cubic zirconium niobium fluoride (ZrNbF₆) in Fm3̄m, Ta at the Zr position (Ta_Zr), 1-in-4 replacement
functional: DFT (r2SCAN)
unit cell dimension a: 8.286 Å
average distance from the dopant site to its 6 nearest neighbors: 2.030 Å
ΔV_atom/V_atom: -0.999 %

orthorhombic silver cadmium aluminum telluride (AgCd₂AlTe₄) in Pmm2, Br at the Te position (Br_Te) (next to 1 Ag, 1 Al and 2 Cd), 1-in-16 replacement
functional: DFT (r2SCAN)
unit cell dimension a: 4.649 Å
b lattice parameter: 9.134 Å
length of lattice vector c: 6.330 Å
average distance from the dopant site to its 4 nearest neighbors: 3.134 Å
ΔV_atom/V_atom: 1.170 %

rhombohedral intermetallic TlIn in R3̄m, Pb at the In position (Pb_In), 1-in-16 replacement
functional: DFT (PBE)
unit cell dimension a: 3.470 Å
length of lattice vector c: 17.04 Å
average distance from the dopant site to its 12 nearest neighbors: 3.494 Å
ΔV_atom/V_atom: 0.345 %

tetragonal zinc aluminate in I4₁/amd, Co at the Al position (Co_Al), 1-in-8 replacement
functional: DFT (PBE)
unit cell dimension a: 5.780 Å
length of lattice vector c: 8.173 Å
average distance from the dopant site to its 6 nearest neighbors: 1.951 Å
ΔV_atom/V_atom: -0.125 %

ordered Al₀.₂₅In₀.₇₅Se, Sn at the In position (Sn_In) (site 2 of 3) in a sheet, 1-in-9 replacement
functional: DFT (r2SCAN)
unit cell dimension a: 5.723 Å
b lattice parameter: 7.996 Å
vertical distance between the top and bottom atoms: 3.664 Å
average distance from the dopant site to its 4 nearest neighbors: 2.775 Å
relative change in area per atom: 0.184 %

delta-molybdenum mononitride in P6₃mc, W at the Mo position (W_Mo) (site 2 of 2), 1-in-16 replacement
functional: DFT (PBEsol)
unit cell dimension a: 5.683 Å
length of lattice vector c: 5.626 Å
average distance from the dopant site to its 6 nearest neighbors: 2.149 Å
ΔV_atom/V_atom: 0.075 %

chalcopyrite copper indium sulfide, Pb at the Cu position (Pb_Cu), 1-in-8 replacement
functional: DFT (PBEsol)
unit cell dimension a: 5.575 Å
length of lattice vector c: 11.25 Å
average distance from the dopant site to its 4 nearest neighbors: 2.777 Å
ΔV_atom/V_atom: 5.243 %

Ti3Co2NiSi3 in Amm2, Hf substituting for Ti (15-fold site), 1 in 12
functional: DFT (PBE)
unit cell dimension a: 3.713 Å
b lattice parameter: 10.51 Å
length of lattice vector c: 6.083 Å
average distance from the dopant site to its 15 nearest neighbors: 2.866 Å
ΔV_atom/V_atom: 1.017 %

orthorhombic intermetallic Ti₃Mo₃Ga₄ in Amm2
functional: DFT (PBEsol)
unit cell dimension a: 3.379 Å
b lattice parameter: 9.518 Å
length of lattice vector c: 9.502 Å

rhombohedral ordered InAl₀.₅Ga₀.₅S₃ in R3
functional: DFT (PBE)
unit cell dimension a: 6.408 Å
length of lattice vector c: 17.18 Å

monoclinic hafnium titanium tungsten silicide (HfTi₂WSi₈) in Pm
functional: DFT-LDA
unit cell dimension a: 7.003 Å
b lattice parameter: 3.554 Å
length of lattice vector c: 7.062 Å

orthorhombic intermetallic SrCa₂MgPb₂ in Pmn2₁
functional: DFT (PBE)
unit cell dimension a: 5.091 Å
b lattice parameter: 8.177 Å
length of lattice vector c: 9.963 Å
density: 4.856 g cm⁻³
⟨d_NN⟩: 3.105 Å
smallest interatomic separation: 2.902 Å

orthorhombic titanium niobium molybdenum silicide (TiNb₂MoSi₈) in C222, Ga at the Si position (Ga_Si) (next to 1 Mo, 3 Nb, 9 Si and 1 Ti), 1-in-16 replacement
functional: DFT (r2SCAN)
unit cell dimension a: 8.341 Å
b lattice parameter: 8.625 Å
length of lattice vector c: 4.754 Å
average distance from the dopant site to its 14 nearest neighbors: 2.844 Å
ΔV_atom/V_atom: 0.693 %

hexagonal tungsten carbide in P6₃/mmc
functional: DFT (PBE)
unit cell dimension a: 2.920 Å
length of lattice vector c: 5.759 Å
density: 15.30 g cm⁻³
⟨d_NN⟩: 2.217 Å
smallest interatomic separation: 2.217 Å
experiment: WC (P-6m2): density = 15.7 g/cm³ (pore-free)

trigonal ordered W₀.₇₅Mo₀.₂₅Se₁.₅Te₀.₅ in P3m1
functional: rev-vdW-DF2
unit cell dimension a: 3.360 Å
length of lattice vector c: 26.65 Å

hexagonal intermetallic AlCu in P6̄m2
functional: DFT (PBEsol)
unit cell dimension a: 2.752 Å
length of lattice vector c: 4.033 Å
density: 5.684 g cm⁻³
⟨d_NN⟩: 2.567 Å
smallest interatomic separation: 2.567 Å
experiment: AlCu (body-centered orthorhombic): density = 5.13 g/cm³

BiSbSe2Br2 in P21/m, S substituting for Se (next to 3 Sb), 1 in 8
functional: PBE+D3(BJ)
unit cell dimension a: 8.216 Å
b lattice parameter: 4.044 Å
length of lattice vector c: 10.29 Å
average distance from the dopant site to its 3 nearest neighbors: 2.625 Å
ΔV_atom/V_atom: -0.878 %

Co2PdNi2 in I4mm
functional: DFT-LDA
unit cell dimension a: 2.508 Å
length of lattice vector c: 17.45 Å

triclinic ordered Na₀.₅Li₀.₅Sn₂As₂ in P1̄, In at the Sn position (In_Sn) (site 1 of 2), 1-in-12 replacement
functional: DFT (r2SCAN)
unit cell dimension a: 4.004 Å
b lattice parameter: 6.996 Å
length of lattice vector c: 9.262 Å
average distance from the dopant site to its 3 nearest neighbors: 2.666 Å
ΔV_atom/V_atom: 0.861 %

TiHf2NbO8 in C2/m, F substituting for O (next to 2 Hf and 1 Nb), 6.25% F
functional: DFT-LDA
unit cell dimension a: 9.465 Å
b lattice parameter: 6.184 Å
length of lattice vector c: 4.743 Å
average distance from the dopant site to its 3 nearest neighbors: 2.110 Å
ΔV_atom/V_atom: 0.579 %

tetragonal intermetallic RhCoAl₂ in P4/mmm
functional: DFT (PBE)
unit cell dimension a: 2.940 Å
length of lattice vector c: 5.829 Å

monoclinic GeSi₂ in C2/m
functional: DFT (PBE)
unit cell dimension a: 13.04 Å
b lattice parameter: 3.938 Å
length of lattice vector c: 5.562 Å

Sc3Ga2AlN6 in Cm
functional: DFT (r2SCAN)
unit cell dimension a: 11.43 Å
b lattice parameter: 3.372 Å
length of lattice vector c: 7.733 Å

rhombohedral magnesium aluminate in R3m, Ge at the Al position (Ge_Al) (6-fold site), Ge doping level: 25%
functional: DFT (PBEsol)
unit cell dimension a: 5.833 Å
length of lattice vector c: 14.28 Å
average distance from the dopant site to its 6 nearest neighbors: 2.066 Å
ΔV_atom/V_atom: 5.948 %

tetragonal lanthanum nickel germanide (LaNi₂Ge₂) in I4/mmm
functional: DFT (PBEsol)
unit cell dimension a: 4.157 Å
length of lattice vector c: 9.770 Å
density: 7.901 g cm⁻³
⟨d_NN⟩: 2.533 Å
smallest interatomic separation: 2.365 Å
experiment: a = 4.187, c = 9.918 Å (CeAl2Ga2 type)

orthorhombic Y₂CN₃Br in Cmmm
functional: DFT (PBE)
unit cell dimension a: 9.269 Å
b lattice parameter: 13.17 Å
length of lattice vector c: 3.747 Å

orthorhombic Ag₂MgGeS₄ in Ama2
functional: DFT (PBEsol)
unit cell dimension a: 8.041 Å
b lattice parameter: 7.972 Å
length of lattice vector c: 10.88 Å
density: 4.201 g cm⁻³
⟨d_NN⟩: 2.321 Å
average distance from S to its 4 nearest neighbors: 2.425 Å

magnesium alanate, Cd at the Al position (Cd_Al) in a sheet, 1-in-8 replacement
functional: DFT (PBEsol)
unit cell dimension a: 5.262 Å
vertical distance between the top and bottom atoms: 6.830 Å
average distance from the dopant site to its 4 nearest neighbors: 1.787 Å
relative change in area per atom: 2.246 %

tetragonal intermetallic Nb₃Ga₂ in P4/mbm, Sc at the Nb position (Sc_Nb) (4-fold site), 1-in-18 replacement
functional: DFT (r2SCAN)
unit cell dimension a: 6.926 Å
length of lattice vector c: 3.510 Å
average distance from the dopant site to its 4 nearest neighbors: 2.729 Å
ΔV_atom/V_atom: 0.817 %

VW2 in Fmmm
functional: DFT (PBEsol)
unit cell dimension a: 3.098 Å
b lattice parameter: 4.428 Å
length of lattice vector c: 12.97 Å
density: 15.63 g cm⁻³
⟨d_NN⟩: 2.626 Å
smallest interatomic separation: 2.626 Å

tetragonal ordered Ge₀.₅Si₂.₅N₄ in I4̄, Al at the Si position (Al_Si) (site 2 of 2), Al doping level: 10%
functional: DFT (r2SCAN)
unit cell dimension a: 6.511 Å
length of lattice vector c: 6.585 Å
average distance from the dopant site to its 4 nearest neighbors: 1.878 Å
ΔV_atom/V_atom: 1.488 %

ScGe₂SbSe₅, Sn at the Sb position (Sn_Sb) in a sheet, 1-in-4 replacement
functional: DFT (PBE)
unit cell dimension a: 3.968 Å
vertical distance between the top and bottom atoms: 13.25 Å
average distance from the dopant site to its 6 nearest neighbors: 2.948 Å
relative change in area per atom: -0.810 %